Compound, Symmetry, Case, Theory, Result, lab value
YAu2, P6/mmm, -, GGA-PBE, density ρ 12.13 g/cm³; energy above the convex hull of competing phases 104 meV/atom; energy of cohesion 4.20 eV/atom; N(EF) 0.69 per eV per atom, -
CsCaGeSe3, Cm, -, GGA-PBE, density ρ 3.93 g/cm³; energy above the convex hull of competing phases 11 meV/atom; energy of cohesion 3.53 eV/atom, -
HfNiIr2, Cmcm, -, r²SCAN, density ρ 17.66 g/cm³; energy above the convex hull of competing phases 54 meV/atom; energy of cohesion 6.99 eV/atom; N(EF) 0.73 per eV per atom, -
Pb2YCl7, Cmc2_1, -, r²SCAN+rVV10, density ρ 4.87 g/cm³; energy above the convex hull of competing phases 32 meV/atom; energy of cohesion 3.90 eV/atom, -
KTl3CuCl5, Amm2, -, r²SCAN+rVV10, density ρ 5.75 g/cm³; energy above the convex hull of competing phases 29 meV/atom; energy of cohesion 3.15 eV/atom, -
CsAgCl4, C2/c, -, GGA-PBE, density ρ 2.99 g/cm³; energy above the convex hull of competing phases 2 meV/atom; energy of cohesion 2.44 eV/atom, -
CoMn2F6, P-1, -, r²SCAN+U, density ρ 4.16 g/cm³; energy above the convex hull of competing phases 49 meV/atom, -
ZrBeSi, P-6m2, -, GGA-PBE, density ρ 4.87 g/cm³; energy above the convex hull of competing phases -96 meV/atom; energy of cohesion 5.58 eV/atom; N(EF) 0.11 per eV per atom, "ZrBeSi (filled NiAs type, P63/mmc): density = 4.95 g/cm³ (X-ray diffraction)"
K3Sn2O4F3, I4/mmm, -, r²SCAN+rVV10, density ρ 4.51 g/cm³; energy of cohesion 4.33 eV/atom, -
Tl3PbF5, P4/nmm, -, r²SCAN+rVV10, density ρ 8.97 g/cm³; energy above the convex hull of competing phases 14 meV/atom; energy of cohesion 3.73 eV/atom, -
Ti2Pt3Sn3, P63/mcm, no spin, r²SCAN, density ρ 11.34 g/cm³; energy of cohesion 5.19 eV/atom; N(EF) 0.536 per eV per atom, -
LiMgPtSb, F-43m, -, GGA-PBE, density ρ 8.27 g/cm³; energy above the convex hull of competing phases 104 meV/atom; energy of cohesion 3.44 eV/atom; N(EF) 0.12 per eV per atom, -